formula	space group	system	theory	result
Fe3Pt	P63/mmc	(0001) surface, 10.6 Å film	PBEsol+DMFT	largest local d moment surviving at long times in the paramagnet 2.528 μ_B; largest unscreened (instantaneous) d-shell local moment 2.779 μ_B
orthorhombic V$_{6}$CrOs$_{5}$	Immm, No. 71	-	PBEsol+DMFT	largest local d moment surviving at long times in the paramagnet 0.228 μ_B; largest unscreened (instantaneous) d-shell local moment 1.889 μ_B; quasi-particle mass in units of the bare band mass 1.221
Mg2Ru2Sn	P4/mbm	(100) surface, 6.6 Å film	PBEsol+DMFT	largest local d moment surviving at long times in the paramagnet 0.579 μ_B; largest unscreened (instantaneous) d-shell local moment 1.524 μ_B; quasi-particle mass in units of the bare band mass 1.505
rhombohedral MnB$_{2}$SnO$_{6}$	R$\bar{3}$, No. 148	-	PBEsol+DMFT	largest local d moment surviving at long times in the paramagnet 4.873 μ_B; largest unscreened (instantaneous) d-shell local moment 4.885 μ_B